Within r²SCAN, Na3Sc2Pb3 (P6_3/mcm, no. 193) (remark: the magnetic order is undecided) is found to have a magnetization M of 0.06 μB/atom.